When O_N (site 4 of 4) in Ta7NbN4 [P3m1] (on 1 of 16 sublattice sites) is calculated with DFT-LDA, the density of states within about 0.4 eV of the Fermi level is 0.435 states/eV per atom.
When FeCo3Ni8 [P-31m] is calculated with DFT (PBEsol), the density of states within about 0.4 eV of the Fermi level is 1.127 states/eV per atom, the spin polarisation near the Fermi level is -61.51 %, the shear modulus (Hill average) is 108.9 GPa, the Young's modulus (Hill average) is 282.5 GPa, the elastic constant C11 is 392.4 GPa and the elastic constant C12 is 176.1 GPa.
We ran HSE06+D3(BJ) on Br_Te (3-fold site) in In3Te4 [R-3m] (on 1 of 16 sublattice sites) (remark: doubtful) and found that its density of states within about 0.4 eV of the Fermi level is 0.200 states/eV per atom.
When Fe_Mn (14-fold site) in Mn4Co5Ni [P4/mmm] (with 12.5% iron) is calculated with r2SCAN meta-GGA, the density of states within about 0.4 eV of the Fermi level is 0.783 states/eV per atom, the spin polarisation near the Fermi level is 6.83 %, the net spin moment of the cell is 40.84 μB and the largest spin moment on one atom is 3.304 μB.
When In4NAs3 [Amm2] is calculated with DFT (PBEsol), the density of states within about 0.4 eV of the Fermi level is 0.192 states/eV per atom.
When a neutral Sc vacancy (next to 2 C and 4 N) in Sc5CN4 [I4/m] (30-atom cell) is calculated with MS2, the density of states within about 0.4 eV of the Fermi level is 0.344 states/eV per atom.
When neutral Mg_Ni in MgTiNi [P4/nmm] (cell size N_atoms = 24) is calculated with DFT (PBEsol), the density of states within about 0.4 eV of the Fermi level is 0.736 states/eV per atom.
When TiTaB3 [Cmcm] is calculated with DFT (PBEsol), the density of states within about 0.4 eV of the Fermi level is 0.178 states/eV per atom.
We ran DFT (PBEsol) on Fe_Ni in Zr3CoNiSi3 [Amm2] (on 1 of 6 sublattice sites) and found that its density of states within about 0.4 eV of the Fermi level is 0.733 states/eV per atom.
When a neutral Si vacancy in CaPd2SiP [I4mm] (25-atom cell) is calculated with HSE06 hybrid DFT, the density of states within about 0.4 eV of the Fermi level is 0.330 states/eV per atom.
We ran HSE06 hybrid DFT on neutral V_Hf in HfZr2N [Cmc21] (cell size N_atoms = 32) and found that its density of states within about 0.4 eV of the Fermi level is 0.518 states/eV per atom.
We ran r2SCAN+SOC on As_Sn in Cu2Sn [P4/nmm] (on 1 of 8 sublattice sites) and found that its density of states within about 0.4 eV of the Fermi level is 0.304 states/eV per atom.
When O_F (2-fold site) in In2AlF6 [C2/m] (with 8.33% oxygen) is calculated with r2SCAN meta-GGA (remark: doubtful: the average over energy may be far from the value at the Fermi level itself, and can even change the other way), the density of states within about 0.4 eV of the Fermi level is 0.148 states/eV per atom.
We ran vdW-DF-cx on Ag10In3SnSb2 [Pm] and found that its density of states within about 0.4 eV of the Fermi level is 0.325 states/eV per atom.
We ran r2SCAN+D3(BJ) on ZrW2MoSe8 [Pmm2] and found that its density of states within about 0.4 eV of the Fermi level is 0.264 states/eV per atom.
When Sb_Si (next to 3 Ru, 4 Sc and 2 Ti) in Sc2TiRu3Si3 [Cm] (on 1 of 9 sublattice sites) is calculated with AM05, the density of states within about 0.4 eV of the Fermi level is 0.455 states/eV per atom.
When neutral Se_S (site 2 of 6) in Mo3VS6Se2 [Pm] (cell size N_atoms = 24) is calculated with OFR2, the density of states within about 0.4 eV of the Fermi level is 0.331 states/eV per atom.
When Ti3RuCu2 [P4/mmm] is calculated with HSE06 hybrid DFT, the density of states within about 0.4 eV of the Fermi level is 0.504 states/eV per atom, the spin polarisation near the Fermi level is -15.39 % and the largest spin moment on one atom is 1.017 μB.
When Sn5Ge9Si2 [Cm] is calculated with HSE03, the density of states within about 0.4 eV of the Fermi level is 0.060 states/eV per atom.
When neutral V_Co in Ti5Mn4Co [P4/mmm] (cell size N_atoms = 40) is calculated with r2SCAN meta-GGA (remark: doubtful: two programs disagree under PBEsol), the density of states within about 0.4 eV of the Fermi level is 0.847 states/eV per atom, the net spin moment of the cell is 11.18 μB and the largest spin moment on one atom is 2.249 μB.
We ran AM05 on Pt_Fe in full-Heusler Co2FeAl (on 1 of 8 sublattice sites) and found that its density of states within about 0.4 eV of the Fermi level is 0.574 states/eV per atom, its spin polarisation near the Fermi level is -26.37 %, its net spin moment of the cell is 37.75 μB and its largest spin moment on one atom is 2.702 μB.
When neutral Ge_Ti (15-fold site) in Ti3GeN [Cmcm] (cell size N_atoms = 30) is calculated with r2SCAN+rVV10, the density of states within about 0.4 eV of the Fermi level is 0.535 states/eV per atom.
When Ti2Mo5CrN8 [P3m1] is calculated with revTPSS, the density of states within about 0.4 eV of the Fermi level is 0.518 states/eV per atom, the spin polarisation near the Fermi level is 7.05 % and the largest spin moment on one atom is 0.545 μB.
We ran LAK on TiPdIn [P-62m] and found that its density of states within about 0.4 eV of the Fermi level is 0.691 states/eV per atom.